Within v2-sregTM, Sc5Al3 (space group No. 123) is found to have a density of states within about 0.2 eV of the Fermi level of 0.866 states/eV per atom. The (110) surface of TaNbMoMn (space group No. 216) (slab thickness = 11.0 Å) was studied in DFT (PBEsol), where its density of states within about 0.2 eV of the Fermi level equals 0.846 states/eV per atom, its spin polarisation near the Fermi level equals -3.94 % and its largest spin moment on one atom equals 2.102 μB. The (10-10) surface of RuB (space group P63/mmc) (7.4 Å film) was studied in HSE12s, where its density of states within about 0.2 eV of the Fermi level equals 0.353 states/eV per atom. The (10-11) surface of Pd6AuIn8 (space group No. 148) (slab thickness = 12.5 Å) was studied in r2SCAN meta-GGA, where its density of states within about 0.2 eV of the Fermi level equals 0.451 states/eV per atom. Ca4SnP (space group P4/mmm) was studied in r2SCAN meta-GGA, where its density of states within about 0.2 eV of the Fermi level equals 0.390 states/eV per atom. The (110) surface of La2AuGe (space group Fm-3m) (10.5 Å film) was studied in HISS+SOC, where its density of states within about 0.2 eV of the Fermi level equals 0.651 states/eV per atom. The (11-20) surface of V2AlN (space group No. 194) (slab thickness = 4.3 Å) was studied in HSEsol, where its density of states within about 0.2 eV of the Fermi level equals 0.163 states/eV per atom. A (110) film of Zr3Ag5 (about 7 Å thick, with Mg for the outermost Ag) was studied in HSE06 hybrid DFT, where its density of states within about 0.2 eV of the Fermi level equals 0.598 states/eV per atom.